When a surface Si atom (bonded to 4 Ni and Si, and to Cl of the adsorbate; level with the adsorbate-free surface's top heavy atom) beside intact adsorbed GaCl3 on NiSi(010) (clean surface, Pnma indexing, b = shortest axis) (surface concentration Γ = 0.89 nm⁻²) is calculated with r²SCAN+rVV10 (remark: the thin slab distorts; the surface is metastable, as it has a lower form; partly dissociated, with a bond stretched by over 18%; at best metastable, as a reacted form is lower), the shortest Si–Ni bond length is 2.28 Å, the length of the longest silicon–nickel bond is 2.43 Å, the bond length d(Si-Si) is 2.45 Å and the Si–Cl(ads) bond length is 2.21 Å.